Calculated properties

At the r²SCAN with spin-orbit coupling level, K3Cu3Sb2 (space group R-3m) shows a spin splitting at the top of the valence band with the r2SCAN meta-GGA of 0.000 meV, a Rashba parameter at the VBM (r2SCAN) of 0.00 eV Å, a CBM spin splitting (r2SCAN) of 0.000 meV, a r²SCAN conduction-band-edge Rashba constant of 0.00 eV Å and a valence-band-edge valley splitting calculated with r²SCAN of 0.000 meV. According to r²SCAN with spin-orbit coupling, TlPb2Br5 (space group I4/mcm) has a spin splitting at the top of the valence band with the r2SCAN meta-GGA of 0.000 meV, a Rashba parameter at the VBM (r2SCAN) of 0.00 eV Å, a CBM spin splitting (r2SCAN) of 0.000 meV, a r²SCAN conduction-band-edge Rashba constant of 0.00 eV Å and a valence-band-edge valley splitting calculated with r²SCAN of 0.000 meV. At the r²SCAN with spin-orbit coupling level, Cs2Li2HfTe4 (space group C222) shows a spin splitting at the top of the valence band with the r2SCAN meta-GGA of 2 meV, a Rashba parameter at the VBM (r2SCAN) of 0.11 eV Å, a proportion of spin along one axis at the top of the valence band (r2SCAN meta-GGA) of 84 %, an overall uniaxial spin fraction at the valence band maximum in r²SCAN of 83 % and a CBM spin splitting (r2SCAN) of 3 meV. At the r²SCAN with spin-orbit coupling level, Cs2PdI6 (space group Fm-3m) shows a spin splitting at the top of the valence band with the r2SCAN meta-GGA of 0.000 meV, a Rashba parameter at the VBM (r2SCAN) of 0.00 eV Å, a CBM spin splitting (r2SCAN) of 0.000 meV, a r²SCAN conduction-band-edge Rashba constant of 0.00 eV Å and a valence-band-edge valley splitting calculated with r²SCAN of 0.000 meV. According to r²SCAN with spin-orbit coupling, Ra4SrUO8 (space group C2) has a spin splitting at the top of the valence band with the r2SCAN meta-GGA of 18 meV, a CBM spin splitting (r2SCAN) of 1 meV, a r²SCAN conduction-band-edge Rashba constant of 0.01 eV Å and a valence-band-edge valley splitting calculated with r²SCAN of 0.000 meV. According to r²SCAN with spin-orbit coupling, MgBeI4 (space group I41/a) has a spin splitting at the top of the valence band with the r2SCAN meta-GGA of 0.000 meV, a Rashba parameter at the VBM (r2SCAN) of 0.00 eV Å, a CBM spin splitting (r2SCAN) of 0.000 meV, a r²SCAN conduction-band-edge Rashba constant of 0.00 eV Å and a valence-band-edge valley splitting calculated with r²SCAN of 0.000 meV. According to r²SCAN with spin-orbit coupling, Pb4Te3Se (space group R3m) has a spin splitting at the top of the valence band with the r2SCAN meta-GGA of 14 meV, a Rashba parameter at the VBM (r2SCAN) of 1.72 eV Å, a proportion of spin along one axis at the top of the valence band (r2SCAN meta-GGA) of 50 %, an overall uniaxial spin fraction at the valence band maximum in r²SCAN of 50 % and a CBM spin splitting (r2SCAN) of 11 meV. According to r²SCAN with spin-orbit coupling, AgBiTe2 (space group P3m1) has a spin splitting at the top of the valence band with the r2SCAN meta-GGA of 51 meV, a CBM spin splitting (r2SCAN) of 0.000 meV, a r²SCAN conduction-band-edge Rashba constant of 0.20 eV Å, a fraction of the CBM spin texture along a single axis (r2SCAN) of 50 % and an overall proportion of CBM spin polarization along one axis from r2SCAN of 50 %. According to r²SCAN with spin-orbit coupling, Cs2Au2BrCl5 (space group Cmmm) has a spin splitting at the top of the valence band with the r2SCAN meta-GGA of 0.000 meV, a Rashba parameter at the VBM (r2SCAN) of 0.00 eV Å, a CBM spin splitting (r2SCAN) of 0.000 meV, a r²SCAN conduction-band-edge Rashba constant of 0.00 eV Å and a valence-band-edge valley splitting calculated with r²SCAN of 0.000 meV. At the r²SCAN with spin-orbit coupling level, Zr2RuPtSb2 (space group I-42d) shows a spin splitting at the top of the valence band with the r2SCAN meta-GGA of 0.000 meV, a Rashba parameter at the VBM (r2SCAN) of 0.05 eV Å, a CBM spin splitting (r2SCAN) of 1 meV and a valence-band-edge valley splitting calculated with r²SCAN of 0.000 meV. At the r²SCAN with spin-orbit coupling level, KSc2InTe4 (space group C2/m) shows a spin splitting at the top of the valence band with the r2SCAN meta-GGA of 0.000 meV, a Rashba parameter at the VBM (r2SCAN) of 0.00 eV Å, a CBM spin splitting (r2SCAN) of 0.000 meV, a r²SCAN conduction-band-edge Rashba constant of 0.00 eV Å and a valence-band-edge valley splitting calculated with r²SCAN of 0.000 meV. According to r²SCAN with spin-orbit coupling, La4Ag6O4Se5 (space group I4/mmm) has a spin splitting at the top of the valence band with the r2SCAN meta-GGA of 0.000 meV, a Rashba parameter at the VBM (r2SCAN) of 0.00 eV Å, a CBM spin splitting (r2SCAN) of 0.000 meV, a r²SCAN conduction-band-edge Rashba constant of 0.00 eV Å and a valence-band-edge valley splitting calculated with r²SCAN of 0.000 meV.